| compound | symmetry | system | theory | remark | result |
|---|---|---|---|---|---|
| AlCo₂Pr₂ | Immm | - | derived from PBEsol, and from the RPA on the lowest face (on RPBE's orbitals, with PBEsol's relaxation) | - | ratio of shear modulus times atomic spacing to surface energy by the RPA 4.87 |
| ordered Sr₀.₇₅Ca₀.₂₅O | Pm-3m | - | PBE0 | - | theoretical band gap 5.6 eV |
| HfRe2 | P63/mmc | (10-10) surface | r2SCAN | - | work function 4.1 eV |
| ScSe₃ | Cmcm | - | r2SCAN+D4 | - | energy of formation -1.1 eV/atom |
| Lu₅Si₃ | P6₃/mcm | - | r2SCAN | - | net moment 0.0 μB/atom |
| CoFe₄Ge₂ | R-3m | - | r2SCAN | - | largest atomic moment 2.74 μB; magnetisation 1.53 T; size of the spin polarisation at Fermi level 32 %; lead of parallel spins over the best other order 23 meV per magnetic atom |
| Ti₃GeO₈ | C222 | - | r2SCAN | - | static permittivity 28 |
| Mn₂TiB₄ | Immm | - | r2SCAN | - | largest atomic moment 2.35 μB; magnetisation 0.90 T; size of the spin polarisation at Fermi level 2 %; lead of parallel spins over the best other order 24 meV per magnetic atom |
| ordered Mg₀.₇₅Cd₀.₂₅Te | P-4m2 | Liᵢ | r2SCAN+rVV10 | may include the filling of a band | binding energy of one added Li atom -0.57 eV; voltage for one added Li atom -0.57 V |
| Sc₄GeN₃(21-30) surface | P6₃/mmc | - | r2SCAN | - | adsorption energy of whole H2 in r2SCAN -0.24 eV |
| Zn₄Pd₄La₃ | Immm | - | r2SCAN+rVV10 | - | bulk modulus 90 GPa |
| CrN2 | P63/mmc | interstitial Ni | r2SCAN | - | binding energy of one added Ni atom -6.48 eV; volume that one added Ni atom takes up 12.8 Å³; change of the cell's net moment with one Ni atom added 0.00 μB |
| AuRh₂Ce(210) surface | Fm-3m | - | r2SCAN | - | work function 3.6 eV |
| SbSiTe₃ | P-31m | - | HSE06 | - | net moment 0.0 μB/atom |
| Sn2As2Te5 | P-3m1 | - | optB86b-vdW | - | volume 30 Å³/atom |
| AlSiCN | Pmc2₁ | - | r2SCAN | - | energy of formation -0.8 eV/atom |